Simulation summary

We ran r2SCAN on orthorhombic W2Ir2PtB5 (space group #44) and found that its real part ε_1 of the complex permittivity for 633 nm light is 2.1 and its imaginary permittivity ε″ at 633 nm is 23.

When rhombohedral Y3Mg2Cu7 (space group #166) is calculated with r2SCAN, the real part ε_1 of the complex permittivity for 633 nm light is -9.4 and the imaginary permittivity ε″ at 633 nm is 11.

When tetragonal ZrCo2RuB (space group #123) is calculated with r2SCAN, the real part ε_1 of the complex permittivity for 633 nm light is 19 and the imaginary permittivity ε″ at 633 nm is 23.

When Zr2TiAuN (space group P4/mmm) is calculated with r2SCAN, the real part ε_1 of the complex permittivity for 633 nm light is 2.5 and the imaginary permittivity ε″ at 633 nm is 21.

When Mg2Pd3Al5 (space group Cmc21) is calculated with r2SCAN, the real part ε_1 of the complex permittivity for 633 nm light is -12 and the imaginary permittivity ε″ at 633 nm is 23.

When tetragonal LaMg2In (space group #123) is calculated with r2SCAN, the real part ε_1 of the complex permittivity for 633 nm light is -10 and the imaginary permittivity ε″ at 633 nm is 23.

We ran r2SCAN on tetragonal Zr8Rh3Ag (space group #123) and found that its real part ε_1 of the complex permittivity for 633 nm light is 0.48 and its imaginary permittivity ε″ at 633 nm is 27.

When rhombohedral Ru4Al3Si (space group #166) is calculated with r2SCAN, the real part ε_1 of the complex permittivity for 633 nm light is -0.36 and the imaginary permittivity ε″ at 633 nm is 3.2.

When orthorhombic NbRhIr4 (space group #65) is calculated with r2SCAN, the real part ε_1 of the complex permittivity for 633 nm light is -5.7 and the imaginary permittivity ε″ at 633 nm is 43.

We ran r2SCAN on Ba3Ni(CN)3 (space group P63/m) and found that its real part ε_1 of the complex permittivity for 633 nm light is 1.9 and its imaginary permittivity ε″ at 633 nm is 7.9.

When Ni3Sb (space group Pm-3m) is calculated with r2SCAN, the real part ε_1 of the complex permittivity for 633 nm light is -9.2 and the imaginary permittivity ε″ at 633 nm is 20.

We ran r2SCAN on HfGa2Al8 (space group Immm) and found that its real part ε_1 of the complex permittivity for 633 nm light is -11 and its imaginary permittivity ε″ at 633 nm is 36.

We ran r2SCAN on cubic Mn2VGa (space group #225) and found that its real part ε_1 of the complex permittivity for 633 nm light is 4.1 and its imaginary permittivity ε″ at 633 nm is 17.

When Li2AgIn8 (space group P4/mmm) is calculated with r2SCAN, the real part ε_1 of the complex permittivity for 633 nm light is -31 and the imaginary permittivity ε″ at 633 nm is 18.

When tetragonal La2Cu4GaAl3 (space group #115) is calculated with r2SCAN, the real part ε_1 of the complex permittivity for 633 nm light is -2.2 and the imaginary permittivity ε″ at 633 nm is 13.

When orthorhombic SrMg5Zn2 (space group #71) is calculated with r2SCAN, the real part ε_1 of the complex permittivity for 633 nm light is -16 and the imaginary permittivity ε″ at 633 nm is 16.

When tetragonal Ni2CoGe (space group #123) is calculated with r2SCAN, the real part ε_1 of the complex permittivity for 633 nm light is -10 and the imaginary permittivity ε″ at 633 nm is 32.

We ran r2SCAN on RuCuAl2 (space group Cmme) and found that its real part ε_1 of the complex permittivity for 633 nm light is 9.1 and its imaginary permittivity ε″ at 633 nm is 14.

When hexagonal ScZrS3 (space group #188) is calculated with r2SCAN, the real part ε_1 of the complex permittivity for 633 nm light is 6.0 and the imaginary permittivity ε″ at 633 nm is 2.6.

We ran r2SCAN on hexagonal LaCuSi (space group #187) and found that its real part ε_1 of the complex permittivity for 633 nm light is 3.0 and its imaginary permittivity ε″ at 633 nm is 14.

We ran r2SCAN on trigonal SrCaAu2As2 (space group #164) and found that its real part ε_1 of the complex permittivity for 633 nm light is 18 and its imaginary permittivity ε″ at 633 nm is 13.

When hexagonal YbCuGe (space group #194) is calculated with r2SCAN, the real part ε_1 of the complex permittivity for 633 nm light is -11 and the imaginary permittivity ε″ at 633 nm is 17.

When tetragonal Ti4RuCu (space group #123) is calculated with r2SCAN, the real part ε_1 of the complex permittivity for 633 nm light is 4.1 and the imaginary permittivity ε″ at 633 nm is 29.

When tetragonal Ca2Cu6Sb5 (space group #139) is calculated with r2SCAN, the real part ε_1 of the complex permittivity for 633 nm light is 8.7 and the imaginary permittivity ε″ at 633 nm is 19.